DFT results

1. 2H-molybdenum diselenide (#194), substitutional Li impurity at the Mo site (LiMo): HSE06 hybrid DFT Li–Se nearest-neighbour bond length for charge 0 2.54 Å, off-center displacement of Li (charge state 0) 0.15 Å, Li–Se nearest-neighbour bond length for charge -1 2.56 Å, off-center displacement of Li (charge state -1) 0.07 Å, Li–Se nearest-neighbour bond length for charge -2 2.56 Å, off-center displacement of Li (charge state -2) 0.05 Å